DFT results

Calculations on an ordered monolayer of the thiol C7H8S (R-SH → RS* + ½ H2, R = benzyl) on pristine (111) facet of Al (4.15 molecules/nm², 2 per cell) with BEEF-vdW on rev-vdW-DF2 geometries (remark: not checked against measurements) yield a work function Φ of the uncoated substrate of 4.27 eV.
Calculations on an ordered monolayer of the phosphonic acid C2H7O3P (R-PO(OH)2 → RPO3H* + ½ H2, R = ethyl) on bare Ir(111) (4.49 molecules per nm², 2 per cell) with r2SCAN+rVV10 on rev-vdW-DF2 geometries (remark: not checked against measurements) yield a work function Φ of the uncoated substrate of 5.64 eV.